Computed values

We ran HSE06 with spin-orbit coupling where it matters, at 300 K on Sb8Se3S9 [P-1] and found that its HSE06 hole DOS mass is 1.79 m0.
When the (331) surface of HfTaTc2 [Fm-3m] is calculated with DFT (r2SCAN), the surface energy γ is 3.05 J m⁻².
When AsS2 [P2_1] is calculated with r2SCAN+rVV10, the formation energy is -0.12 eV per atom.
We ran r2SCAN+rVV10 on CdBeTe2 [Pna2_1] and found that its calculated density is 5.63 g/cm3, its decomposition energy ΔE_d (compound minus competing phases) is 18 meV/atom and its E_coh is 3.03 eV per atom.
We ran r2SCAN, at 300 K with vibrations on BaInO3 [Pm-3m] and found that its phonon-corrected volume V at 300 K from the r2SCAN meta-GGA is 15.42 Å^3/atom.
When the (100) surface of CaCr4C4 [I4/m] is calculated with DFT (r2SCAN), the WF is 2.64 eV.
We ran r2SCAN+rVV10 on the (112) surface of AgGaSnS4 [I-4] and found that its surface energy γ is 0.65 J m⁻².
We ran hybrid DFT (HSE06) on BiRhTe [P2_13] and found that its κ_ph at 300 K along the most thermally conductive direction, from the BTE at the HSE06 level is 11.78 W m-1 K-1.
When MnCN2 [R-3m] is calculated with DFT (r2SCAN), the lowest zone-centre optical mode frequency is 209 1/cm.
When Pd5ZnP [P4/mmm] is calculated with DFT (r2SCAN), the rms Fermi velocity is 6.65 10⁵ m/s, the intraband plasma frequency for a-axis polarisation is 4.43 eV, the plasma energy along the b direction is 4.43 eV and the plasma frequency along the c axis is 5.21 eV.
When the (100) surface of V13Re2 [P-1] is calculated with DFT (r2SCAN), the WF is 3.88 eV.
We ran rev-vdW-DF2 on PrNdSb2 [R-3m] and found that its formation energy is -1.22 eV per atom.
When Y2MgPd2 [P4/mbm] is calculated with DFT (r2SCAN), the formation energy is -0.78 eV per atom.
When scheelite SrWO4 is calculated with AMSET (on r2SCAN's bands), the electron drift mobility in the photodiode is 2.0 cm2/V·s and the μ_h (photodiode) is 1.7 cm2/V·s.
We ran DFT (r2SCAN) on Cs2PtC2 [P-3m1] and found that its calculated density is 5.51 g/cm3, its decomposition energy ΔE_d (compound minus competing phases) is -50 meV/atom and its E_coh is 4.63 eV per atom.
We ran DFT (r2SCAN) on Ti3AuO [Pm-3m] and found that its formation energy is -1.42 eV per atom.
We ran anisotropic Eliashberg theory in r2SCAN on TmAl2Ge2 [P-3m1] and found that its anisotropic Eliashberg T_c (r2SCAN, with any spin-orbit correction) is 0.0 K.
We ran r2SCAN+rVV10 on KPd2In3 [Cmcm] and found that its formation energy is -0.43 eV per atom.
We ran r2SCAN+rVV10 on wurtzite-kesterite Ag2ZnSiS4 and found that its Debye sound velocity is 2.34 km/s, its max. P-wave velocity V_P over all directions is 5.21 km/s, its minimum sound velocity over all directions is 1.87 km/s, its Z_ac (polycrystalline) is 20.7 MRayl and its minimum lattice thermal conductivity at 300 K (Cahill model) is 0.61 W m-1 K-1.
When orthorhombic Nd2NiO4 [Cmce] is calculated with r2SCAN+U, the incompressibility is 154 GPa.
We ran strained cells' stresses (r2SCAN+rVV10) on BiIrS [P213] (temperature: 600, carriers: electrons, doping: 19) and found that its longitudinal modulus C_L as entered in AMSET is 255 GPa.
When Cu2MgSnSe4 [I-42m] is calculated with hybrid DFT (HSE06), the computed band-gap energy is 1.04 eV.
We ran r2SCAN+rVV10 on Zn3In2S6 [P3m1] and found that its incompressibility is 68 GPa.
When B11 ZrAg [P4/nmm] is calculated with DFT (r2SCAN), the incompressibility is 115 GPa.
We ran an optimally tuned hybrid (PBE-based) on MgZn2Se3 [Cc] and found that its tuned fraction of short-range exact exchange is 40.9 % and its quadratic spread of the Wannier function used to tune the functional is 2.29 Å².
When SnF3 [Fm-3m] is calculated with hybrid DFT (HSE06), the computed minimum direct band gap is 4.89 eV, the computed band gap including spin-orbit coupling is 4.30 eV, the calculated density is 3.50 g/cm3 and the decomposition energy ΔE_d (compound minus competing phases) is -28 meV/atom.
We ran r2SCAN, by a search for non-collinear orders on epsilon-Mn4N and found that its net magnetic moment (non-collinear calculation) is 0.00 μB per formula unit.
When CuP3O9 [P2_12_12_1] is calculated with r2SCAN+U, the incompressibility is 53 GPa.
When Sc4SbS3 [P63/mmc] is calculated with r2SCAN+rVV10, the formation energy is -1.88 eV per atom.
When BaSrDy4O8 [Pmc2_1] is calculated with PBE0 (remark: 4f levels left out), the computed band-gap energy is 5.67 eV.
When Zr10RhSb5 [I422] is calculated with DFT (r2SCAN), the calculated density is 7.76 g/cm3, the decomposition energy ΔE_d (compound minus competing phases) is 11 meV/atom, the E_coh is 5.47 eV per atom and the density of states at the Fermi energy is 0.65 per eV per atom.
When SrPd3O6 [Cmmm] is calculated with DFT (r2SCAN), the cutoff MFP giving half of the total lattice thermal conductivity at 300 K by the BTE with the r2SCAN meta-GGA is 156.0 nm and the fractional four-phonon contribution to the inverse lifetime of heat-carrying phonons at 300 K from Boltzmann transport theory at the r2SCAN level is 5.6 %.